r2SCAN predicts that ordered BeSn0.5Ge0.5P2(001) (I-4) (half a layer of BeSn termination above 2 P) has an averaged surface energy E_surf of 1.15 J/m^2, a surface LUMO depth below the bulk conduction band minimum of 0.33 eV and a mean surface stress (fxx + fyy)/2 (tension positive) of 1.9 N/m.
r2SCAN predicts that a neutral Sc vacancy in Sc2C (P-3m1) (Sc-rich) has a ΔEf without atomic relaxation of 4.80 eV and a change in total magnetic moment of 2.1 μB.
r²SCAN on a learned potential's paths gives Ta migration by the vacancy mechanism in beta-Ta (P42/mnm) (path: the easiest) a migration energy ΔEm of 0.84 eV.
r2SCAN predicts that the (001) surface of Pd4Si (Cmmm) (ending in 2 Pd over Pd2Si) has a work function of 4.39 eV.
r2SCAN gives Bi4MnS7(31-1) (C2/m) (S termination above Bi, from the bulk band edges) a valence band maximum below the vacuum level of 4.86 eV.
HSE06 gives a scandium interstitial (Sc_{i}) in ZnSc2S4 (Fd-3m) (remark: further charges may be stable) a (3+/2+) triple donor level above the valence band of 1.25 eV, a (3+/2+) triple donor level below the conduction band of 0.32 eV, a (2+/+) double donor level above the valence band of 1.53 eV, a (2+/+) double donor level below the conduction band of 0.04 eV, a (+/0) donor level above the valence band of 1.55 eV and a (+/0) donor level below the conduction band of 0.02 eV.
HSE06 predicts that the (110) surface of HgCd3Te4 (I-42m) (ending in Cd2Te2 over HgCdTe2, from the bulk band edges) has a valence band maximum below the vacuum level of 5.57 eV.
r²SCAN+rVV10 predicts that Ca2LaCu2Ge2 (R-3m) has a computed E_gap of 0.00 eV.
r²SCAN+rVV10 predicts that ordered Hg0.5Cd0.5S(010) (Pmn21) (HgS termination above HgS and, on the other side, CdS termination above CdS) has an averaged surface energy E_surf of 0.43 J/m^2, an ESS − EV (filled surface states) of 0.12 eV and a mean surface stress (fxx + fyy)/2 (tension positive) of 0.1 N/m.
r²SCAN+U predicts that monoclinic Ba2CoSi2O7 has a computed E_gap of 3.94 eV.
r²SCAN+rVV10 gives a neutral missing oxygen atom (v_{O}) in BaBi2O4 (C2/m) (site 4i at 0.2 0 0.84, O-rich) a ΔEf without atomic relaxation of 4.04 eV and a change in total magnetic moment of 0.0 μB.
r2SCAN gives Mg2CoH5(101) (P4/nmm) (Mg2H3 termination above 2 H) a Δz of surface H (positive away from the slab center) of 0.08 Å and a Δz of surface Mg (positive away from the slab center) of -0.23 Å.
r²SCAN+rVV10 predicts that C17H11LaO11 (P-1) has a monolayer EA of 2.79 eV, a layer thickness between outermost atomic planes of 8.14 Å, a layer-to-layer distance in the crystal of 6.22 Å and a minimum interatomic separation between neighbouring layers of 1.63 Å.
r²SCAN+rVV10 gives C12H9Ag3As2N2O12 (P-1) a computed E_gap of 1.04 eV.
r²SCAN with HSE06 band edges predicts that an oxygen interstitial (O_{i}) in MgP2O6 (C2/c) has a (+/0) donor level above the valence band of 1.49 eV, a (+/0) donor level below the conduction band of 6.25 eV, a (0/2-) transition level above the valence band of 3.14 eV and a (0/2-) transition level below the conduction band of 4.60 eV.
r²SCAN+rVV10 with HSE06 band edges gives lead incorporated on the thallium sublattice (Pb_{Tl}) in Tl2SiS3 (P-1) (site 2i at 0.31 0.26 0.61, in the growth that favours it most) a charge-state +1 formation energy (EF at the VB maximum) of -1.08 eV, a charge-state 0 formation energy (EF at the VB maximum) of 1.10 eV and a charge-state -1 formation energy (EF at the VB maximum) of 3.42 eV.